First-principles data

BiRhF6 (No. 148) by DFT-HSE06 -> computed least direct gap 4.09 eV, computed band gap with spin-orbit coupling 3.42 eV, computed least direct gap with spin-orbit coupling 3.81 eV
C9H10NO12Pr (No. 2) by DFT-HSE06 (remark: 4f levels left out) -> computed least direct gap 4.59 eV
Ba2AlV2F11 (No. 145) by DFT-HSE06 -> computed least direct gap 3.91 eV
K2AuBi (No. 63) by DFT-HSE06 -> computed least direct gap 1.58 eV, computed band gap with spin-orbit coupling 1.28 eV, computed least direct gap with spin-orbit coupling 1.52 eV
calcium fluorotitanate (No. 148) by DFT-HSE06 -> computed least direct gap 7.16 eV, computed band gap with spin-orbit coupling 7.14 eV
CsH2F3 (P212121) by DFT-r2SCAN -> computed least direct gap 7.98 eV
dolomite-type MgSn(BO3)2 by GW (G0W0@r²SCAN) -> computed least direct gap 7.11 eV, quasiparticle weight at valence top 0.80, quasiparticle weight at conduction bottom 0.85, computed band gap with spin-orbit coupling 7.04 eV, computed least direct gap with spin-orbit coupling 7.10 eV
C8H18N2O9 (No. 13) by DFT-HSE06 -> computed least direct gap 6.72 eV, computed band gap with spin-orbit coupling 6.72 eV